Calculated properties

Task: estimate the r²SCAN result for the (11-20) surface of Ga2SbBi (space group R3m) (4.5 Å film).
Answer: IP 4.77 eV

Task: estimate the r²SCAN result for the (0 0 1) facet of anhydrite II (CaSO4) (film thickness 14.0 Å).
Answer: IP 7.47 eV

Task: estimate the r²SCAN result for the (11-20) surface of Cd2ZnSeTe2 (space group P3m1) (8.8 Å film).
Answer: IP 5.62 eV

Q: What does PBE0@PBE give for a 2D slab of ordered W0.5Mo0.5SeTe (space group Pm) (3-layer slab) (remark: doubtful)?
A: The IP is 5.39 eV.

Task: estimate the GGA-PBEsol result for the (1 0 0) ordered Ga0.8Al0.2P0.8As0.2 surface (space group Imm2) (film thickness 5.8 Å).
Answer: IP 5.33 eV

Task: estimate the r²SCAN result for the (0 1 0) ordered ZnS0.4Se0.4Te0.2 surface (space group Imm2) (film thickness 4.0 Å).
Answer: IP 5.39 eV

Task: estimate the PBE0@PBE result for the (1 0 0) ordered Hf0.5Zr0.5O2 surface (space group Pmmn) (film thickness 5.4 Å).
Answer: IP 6.21 eV

Q: What does GGA-PBE give for a 2D slab of ordered AlSe0.5S0.5 (remark: doubtful)?
A: The IP is 5.13 eV.

Q: What does PBE+D3(BJ) give for the (1 1 0) cubic InN surface (film thickness 14.3 Å)?
A: The IP is 5.16 eV.

Q: What does GGA-PBEsol give for the (1 1 0) thortveitite-type Mg2As2O7 surface (film thickness 15.3 Å)?
A: The IP is 7.62 eV.

Q: What does LDA give for the (1 1 0) α-KBH4 surface (space group F-43m) (film thickness 4.7 Å)?
A: The IP is 6.76 eV.

Task: estimate the LDA result for the (11-20) hexagonal diamond Si surface (space group P63/mmc) (H-capped slab of thickness 7.6 Å).
Answer: IP 5.02 eV

Task: estimate the LAK result for the (0 1 0) RbO surface (space group Immm) (film thickness 11.9 Å).
Answer: IP 2.77 eV

Task: estimate the GGA-PBE result for the (001) surface of Ge (space group P43212) (7.1 Å film, hydrogen-capped).
Answer: IP 5.19 eV

Q: What does GGA-PBE give for the (1 0 0) HfSnO4 surface (space group Cmmm) (film thickness 10.1 Å)?
A: The IP is 7.28 eV.

Task: estimate the HSE06@PBE result for the (11-20) ordered Cd0.5Zn0.5S0.5Se0.5 surface (space group P3m1) (film thickness 4.0 Å).
Answer: IP 6.79 eV